At the OFR2 level, monoclinic ZrYBa2O6 (space group C2/m) (ε_biax = +2.25% in the (010) plane, all other strains zero) shows a density of electronic states g(E) within roughly 0.2 eV on either side of the Fermi level of 0.967 states/eV per atom.
At the r2SCAN meta-GGA level, Fe6GaGe2 (space group P-62m) (remark: doubtful: it relaxed to a cell whose proportions differ from the given one's by over 8%) shows a magnetization M of 1.71 μB per atom.
According to HLE17, Cs6TaNbS8 (space group P-43m) has a hole effective mass (harmonic mean over directions) of 3.010 m₀.
At the DD-PBE0 level, Mg2LuSbO6 (space group R3) shows a calculated minimum direct band gap of 6.189 eV.
At the HSE06 hybrid DFT level, CdZrF6 (space group R-3) shows a calculated band gap of 8.21 eV.
According to rMS-RPBEl, rhombohedral In2AuAg3MgCa (space group R-3m) (remark: doubtful: it includes the strain energy of another functional's geometry) has an energy relative to the Cm ordering of -3.447 meV/atom.
At the DFT (PBEsol) level, trigonal CoTaBaO6 (space group P312) (spiral order, spins rotating in 120° steps) shows a maximum local spin moment of 1.209 Bohr magnetons and an E − E(parallel-spin start) of 70.19 meV per Co atom.
According to HSE06 hybrid DFT, trigonal NiKO6I (space group P312) (ε_[0001] = -1.2%, uniaxial) has a cell parameter a of 4.938 Å, a unit cell dimension c of 6.046 Å, a density ρ of 4.170 g/cm3, a mean nearest-neighbour distance of 1.959 Å, a minimum first-shell coordination distance d_min of O of 1.863 Å and a maximum first-shell bond length around oxygen of 1.870 Å.
According to r2SCAN meta-GGA, monoclinic LiCsTeBr4Cl2 (space group C2) has a Debye temperature Θ_D from the average sound velocity of 116.4 K.
According to DFT (PBEsol), RbKNaSb (space group P63mc) has an effective mass of electrons of 0.11 m₀.
According to HSE06 hybrid DFT, Sn2Ge5Se7 (space group R-3m) (+3% biaxial strain in the (0001) plane) has a calculated band gap of 0.00 eV.
At the DFT (PBEsol) level, tetragonal Al2GaZr (space group P4/mmm) shows an elastic stiffness coefficient c13 of 70.84 GPa, an elastic stiffness coefficient c33 of 154.4 GPa, an elastic stiffness coefficient c44 of 64.35 GPa, a ν_H of 0.270, a longitudinal wave velocity of the polycrystalline aggregate of 5.865 km s⁻¹ and a transverse wave speed c_T in a polycrystalline solid of 3.293 km s⁻¹.
At the DFT (PBEsol) level, orthorhombic InAl3Cu2Ag (space group Amm2) shows a mean atomic volume of 15.8 Å³ per atom.
At the r2SCAN meta-GGA level, a two-dimensional crystal of ordered PtS0.5Se1.5 (remark: doubtful) shows an electron affinity of 4.61 eV.
At the HSE06 hybrid DFT level, Be2Zn3SSe4 (space group R3m) shows a calculated minimum direct band gap of 3.121 eV.
At the rVV10 level, triclinic C30H15IN9 (space group P1) shows a magnetization M of 0.01 μB per atom.